Within r2SCAN on HSE06 geometries, Re_Zn in wurtzite ZnO [P63mc] (charge +2, spin 3/2, about Cs symmetry, nucleus: Zn with 4 O at 1.96 to 2.07 Å, 3.47 Å from the atom with the most spin, mean of 2 alike) (remark: the isotropic part lacks core polarization) is found to have an a_iso(⁶⁷Zn) of 5.18 MHz and an axial hyperfine parameter b(⁶⁷Zn) (where A∥ = a + 2b) of 0.29 MHz.